Calculated properties

Compound & System & Theory & P-H distance (bond that the reaction breaks) [Å] & P-H Mayer bond order (bond that the reaction breaks) & Rh-P distance (bond that the reaction forms) [Å] & Rh-P Mayer bond order (bond that the reaction forms) & Rh-H distance (bond that the reaction forms) [Å] & Rh-H Mayer bond order (bond that the reaction forms) \\
\hline
reactant complex of the gas-phase oxidative addition Rh(C2H4)Cp + PH3 → RhH(C2H4)(PH2)Cp & singlet state & ωB97X-D3(BJ) & 1.41 & 0.94 & 2.19 & 0.88 & 3.10 & 0.00 \\